Ca₂CuAu₄Ge₃ (space group P4̄m2) / r2SCAN meta-GGA / electrons per atom (filled shells, Cu 3d) 9.8 / band centre from the Fermi level (filled shells, Cu 3d) -2.49 eV / electrons per atom (filled shells, Au 5d) 9.6 / band centre from the Fermi level (filled shells, Au 5d) -5.26 eV / electrons per atom (filled shells, Ge 4s) 1.7 / band centre from the Fermi level (filled shells, Ge 4s) -8.85 eV
Sr₄CaY₃Te₈ (space group R3̄m) / r2SCAN+rVV10 / absorption of a small sphere in water (400 to 700 nm) 4.1 μm²/μm³ / absorption of a small sphere in water (700 to 1350 nm) 22 μm²/μm³